Calculated properties

- Nb2Ge (I4/mmm): DFT (LDA) volume 16 Å³ per atom
- tetragonal Ga3Pt4ScSr2 (P-4m2): DFT-PBEsol volume 20 Å³ per atom
- Ba2SrHf3O9 (Cmmm): SevenNet-l3i5 (machine-learned potential) volume 15 Å³ per atom
- hexagonal ScV2 (P6/mmm), (0001) plane strained biaxially by +3%: optPBE-vdW density of states within about 0.2 eV of the Fermi level 1.036 states/eV per atom, mean Fermi velocity 2.676 10⁵ m/s, energy relative to the unstrained cell 20.87 meV/atom, mean in-plane stress, positive in tension 6.660 GPa
- monoclinic CoS5Sb3Se3 (Cm): r2SCAN-L (remark: doubtful: it includes the strain energy of another functional's geometry) formation energy -0.2 eV per atom
- orthorhombic ordered AlP0.5Sb0.5 (Pmc21): DFT-r2SCAN formation energy -0.4 eV per atom
- trigonal InSiTe3 (P-31m), +3% [11-20]/[1-100] shear strain: SevenNet-0+D3(BJ) (machine-learned potential) energy relative to the unstrained cell 0.957 meV/atom, shear stress 0.342 GPa
- NaIn2Br3 (Immm), Imm2 order: DFT-PBEsol energy relative to the Immm order 0.000 meV/atom